Simulation summary

Measurements on BN (P63mc) find a density of 3.49 g/cm³ (wurtzite, 296 K) and a = 2.55 Å (wurtzite, 300 K). At the DFT (PBEsol) level, wurtzite boron nitride shows a density of 3.507 g/cm³, a mean distance to the nearest neighbour of 1.559 Å, a lattice constant a of 2.541 Å, a lattice constant c of 4.203 Å and a mean distance from the B site to its 4 nearest neighbours of 1.563 Å.

At the DFT (PBE) level, Cd3B2Pb3C2 (space group P-6m2) shows a density of 8.324 g/cm³, a mean distance to the nearest neighbour of 2.430 Å, a lattice constant a of 3.973 Å, a lattice constant c of 14.66 Å and a mean distance from the Pb site to its first shell of neighbours of 2.501 Å.

As measured, Ta2C (P-3m1) has a density of 15.1 g/cm³ (298 K). According to DFT (PBEsol), Ta2C (space group R-3m) has a density of 15.10 g/cm³, a mean distance to the nearest neighbour of 2.165 Å, a lattice constant a of 3.095 Å, a lattice constant c of 14.87 Å and a mean distance from the Ta site to its 3 nearest neighbours of 2.165 Å.

At the DFT (PBE) level, MnMoSi₂ (space group P2₁) shows a density of 6.449 g/cm³, a mean distance to the nearest neighbour of 2.387 Å, a lattice constant a of 4.751 Å, a lattice constant b of 4.713 Å, a lattice constant c of 4.763 Å and a β of the conventional cell of 90.70 °.

According to DFT (PBEsol), SnWO5 (space group Amm2) has a density of 6.462 g/cm³, a mean distance to the nearest neighbour of 1.902 Å, a lattice constant a of 3.818 Å, a lattice constant b of 3.806 Å, a lattice constant c of 13.53 Å and a mean distance from the Sn site to its 5 nearest neighbours of 2.019 Å.

At the DFT (PBEsol) level, FK₂Te₂Y (space group Cmmm) shows a density of 4.013 g/cm³, a mean distance to the nearest neighbour of 2.808 Å, a lattice constant a of 8.630 Å, a lattice constant b of 9.012 Å, a lattice constant c of 4.696 Å and a mean distance from the K site to its 8 nearest neighbours of 3.333 Å.

At the DFT (PBEsol) level, PbTe2O5 (space group P21/c) shows a density of 6.424 g/cm³, a mean distance to the nearest neighbour of 1.935 Å, a lattice constant a of 4.618 Å, a lattice constant b of 10.05 Å, a lattice constant c of 12.72 Å and a β of the conventional cell of 108.2 °.

At the DFT (PBE) level, As₃GaIn₂ (space group P6₃mc) shows a density of 5.237 g/cm³, a mean distance to the nearest neighbour of 2.586 Å, a lattice constant a of 4.263 Å and a lattice constant c of 21.12 Å.

According to DFT (PBEsol), ScAlN2 (space group P-4m2) has a density of 3.372 g/cm³, a mean distance to the nearest neighbour of 1.967 Å, a lattice constant a of 3.254 Å, a lattice constant c of 4.649 Å and a mean distance from the Sc site to its 4 nearest neighbours of 2.071 Å.

At the DFT (PBEsol) level, CoTa (space group P6̄m2) shows a density of 14.14 g/cm³, a mean distance to the nearest neighbour of 2.620 Å, a lattice constant a of 2.813 Å, a lattice constant c of 4.111 Å and a mean distance from the Ta site to its 6 nearest neighbours of 2.620 Å.

According to DFT (PBEsol), P₂Sc (space group P6/mmm) has a density of 3.660 g/cm³, a mean distance to the nearest neighbour of 2.519 Å, a lattice constant a of 4.038 Å, a lattice constant c of 3.435 Å and a mean distance from the P site to its 3 nearest neighbours of 2.331 Å.

According to DFT (PBEsol), Mg₃STe₂ (space group P3m1) has a density of 3.386 g/cm³, a mean distance to the nearest neighbour of 2.611 Å, a lattice constant a of 4.353 Å, a lattice constant c of 10.76 Å and a mean distance from the Mg site to its 4 nearest neighbours of 2.681 Å.